DFT results

1. ordered CsK0.5Rb0.5Se in P-4m2, tetragonal: r2SCAN+rVV10 hole effective mass m_h* harmonically averaged over directions 2.173 m_e
2. YCuOS in R-3m, rhombohedral: PBEsol hole effective mass m_h* harmonically averaged over directions 0.740 m_e, Hill-averaged shear modulus G_H 56.31 GPa, modulus of elasticity (Hill average) 146.9 GPa, stiffness matrix element C11 205.8 GPa, stiffness matrix element C12 99.07 GPa
3. CaSn3O4 in P-62c: r2SCAN hole effective mass m_h* harmonically averaged over directions 1.501 m_e
4. LiCu2VSeS3 in Cm, monoclinic: LDA hole effective mass m_h* harmonically averaged over directions 0.687 m_e, Hill-averaged shear modulus G_H 13.80 GPa, modulus of elasticity (Hill average) 36.13 GPa, maximum zone-centre phonon frequency ω_max of the modelled cell 490.2 cm^-1, energy relative to the composition-weighted average of LiCu2VSe4 and LiCu2VS4 in their P-42m forms -2.767 meV/atom, Poisson's ratio ν_H in the Hill approximation 0.308
5. ZrPt2S4Se2 in Cm, monoclinic: LDA (remark: doubtful: the cells may differ in a second way, such as a distortion that only some of them made, so their differences needn't come from the stated change) hole effective mass m_h* harmonically averaged over directions 1.863 m_e
6. CaYPS in R3m, rhombohedral: PBEsol hole effective mass m_h* harmonically averaged over directions 0.407 m_e, Hill-averaged shear modulus G_H 49.32 GPa, modulus of elasticity (Hill average) 120.2 GPa, stiffness matrix element C11 137.3 GPa, stiffness matrix element C12 36.06 GPa
7. ordered YTlS0.5Se1.5 in P3m1, trigonal: rMGGAC hole effective mass m_h* harmonically averaged over directions 0.331 m_e
8. TlPbTeBr in R3m, rhombohedral: r2SCAN hole effective mass m_h* harmonically averaged over directions 0.413 m_e
9. ordered Ge0.2Si0.8C in P3m1, trigonal: AK13 hole effective mass m_h* harmonically averaged over directions 0.597 m_e
10. Mg3HgZn2S2Se4 in P1, triclinic: HSE06 (remark: doubtful) hole effective mass m_h* harmonically averaged over directions 0.455 m_e
11. SrCaNI in P-3m1, trigonal: LDA (remark: doubtful) hole effective mass m_h* harmonically averaged over directions 3.956 m_e
12. Al4PAsSb2 in P3m1: PBEsol hole effective mass m_h* harmonically averaged over directions 0.261 m_e, Hill-averaged shear modulus G_H 32.77 GPa, modulus of elasticity (Hill average) 83.84 GPa, stiffness matrix element C11 110.9 GPa, stiffness matrix element C12 42.40 GPa
13. Y2AsPSe8 in C2, monoclinic: rVV10 (remark: doubtful) hole effective mass m_h* harmonically averaged over directions 1.128 m_e
14. Ba6ZrSe5O3 in Fmm2: r2SCAN+D3(BJ)-ATM hole effective mass m_h* harmonically averaged over directions 1.433 m_e
15. ordered KNa0.75Li0.25S0.5Se0.5 in Fmm2, orthorhombic: r2SCAN+SOC hole effective mass m_h* harmonically averaged over directions 1.450 m_e, energy relative to the composition-weighted average of K2Li2SSe and K2Na2SSe in their P4mm forms 11.72 meV/atom
16. ZnAsS3 in C2/m, monoclinic: rVV10 hole effective mass m_h* harmonically averaged over directions 0.700 m_e, Hill-averaged shear modulus G_H 15.76 GPa, modulus of elasticity (Hill average) 41.06 GPa, Poisson's ratio ν_H in the Hill approximation 0.303
17. ordered Si0.5Ge0.5N in Pmn2_1, orthorhombic: vdW-DF2 hole effective mass m_h* harmonically averaged over directions 0.361 m_e, Hill-averaged shear modulus G_H 65.23 GPa, modulus of elasticity (Hill average) 163.6 GPa, maximum zone-centre phonon frequency ω_max of the modelled cell 910.8 cm^-1, energy relative to the composition-weighted average of SiN and GeN in their Pnnm forms -12.42 meV/atom, Poisson's ratio ν_H in the Hill approximation 0.254
18. Ba2SeH2 in I4/mmm, tetragonal: r2SCAN (remark: doubtful) hole effective mass m_h* harmonically averaged over directions 2.374 m_e
19. CsAg2I3 in Immm, orthorhombic: WC hole effective mass m_h* harmonically averaged over directions 0.543 m_e
20. ordered Mg0.2Cd0.8S in R3m, rhombohedral: mBJ hole effective mass m_h* harmonically averaged over directions 0.674 m_e
21. CsHgBrICl in P2_1/m, monoclinic: LAK hole effective mass m_h* harmonically averaged over directions 1.522 m_e
22. ScSbSe3 in P2_1/m, monoclinic: LDA hole effective mass m_h* harmonically averaged over directions 0.462 m_e, Hill-averaged shear modulus G_H 16.34 GPa, modulus of elasticity (Hill average) 42.62 GPa, Poisson's ratio ν_H in the Hill approximation 0.304
23. Ag6TaNbS8 in P-4m2: r2SCAN-L hole effective mass m_h* harmonically averaged over directions 0.847 m_e
24. PbPtO4 in I4_1md, tetragonal: r2SCAN (remark: doubtful) hole effective mass m_h* harmonically averaged over directions 2.433 m_e
25. Rb2ThAu2Se4 in C2/m, monoclinic: r2SCAN (remark: doubtful) hole effective mass m_h* harmonically averaged over directions 0.402 m_e
26. Na2AgCuTe2 in P-6m2, hexagonal: r2SCAN hole effective mass m_h* harmonically averaged over directions 0.175 m_e
27. Be2CuAlS4 in I-42m, tetragonal: MVS (remark: doubtful) hole effective mass m_h* harmonically averaged over directions 1.337 m_e
28. Cs4BeSb2 in R-3m, rhombohedral: r2SCAN+D3(BJ)-ATM hole effective mass m_h* harmonically averaged over directions 1.376 m_e
29. CsRb3Pb4Br12 in Pm: r2SCAN-L hole effective mass m_h* harmonically averaged over directions 1.664 m_e
30. K2MgPbTe4 in I-42m, tetragonal: WC (remark: doubtful: the gap is so narrow that the bands may be inverted) hole effective mass m_h* harmonically averaged over directions 0.620 m_e
31. MgHfF6 in Fm-3m, cubic: r2SCAN (remark: doubtful) hole effective mass m_h* harmonically averaged over directions 3.402 m_e
32. ZrSn2S4Se2 in Cm, monoclinic: MN15-L hole effective mass m_h* harmonically averaged over directions 0.463 m_e